{"formula": "Hf3Zr3S2Se10", "sg": "Cm", "xc": "HSE06+D3", "mixing enthalpy with respect to P31m Zr3SSe5 and P31m Hf3SSe5 [meV atom⁻¹]": 0.954}